DFT results

With MACE-MPA-0 (machine-learned potential), we obtain for Ag$_{3}$Al$_{4}$ [R3m] a formation energy from the elements of -0.04 eV/atom.

With DFT-r2SCAN, we obtain for AsSSe$_{2}$Tl$_{3}$ [Cm] a formation energy from the elements of -0.39 eV/atom.